Simulation summary

DFT (PBEsol) predicts that GeSi3 (Imm2, no. 44) (under biaxial strain of +1.5% in the (010) plane) has an energy relative to the unstrained cell of 6.000 meV/atom and a mean in-plane stress, positive in tension of 3.035 GPa.
PET-MAD-S 1.6 (machine-learned potential) predicts that TaO2F (P42/mmc, no. 131) (under biaxial strain of -0.8% in the (100) plane) has a volume of 14.7 Å³/atom.